Task: estimate the transition-state theory on r2SCAN+rVV10 with RPBE's prefactor result for a single Al adatom on Co(0001) (remark: this method missed its lab check on barriers; only a scale, as the barrier is under 3 kT).
Answer: hop frequency per pathway in the easiest direction at 400 °C 1.5e+11 s⁻¹

Task: estimate the transition-state theory on PBEsol result for a single Ru adatom on Cu(100) with Mn in a quarter of its top layer (remark: not checked against measurements; functionals disagree on its spin; the added element's arrangement is assumed).
Answer: hop frequency per pathway in the easiest direction at 25 °C 2.5e-07 s⁻¹, hop frequency per pathway in the easiest direction at 100 °C 0.0018 s⁻¹, hop frequency per pathway in the easiest direction at 250 °C 43 s⁻¹ and hop frequency per pathway in the easiest direction at 400 °C 12000 s⁻¹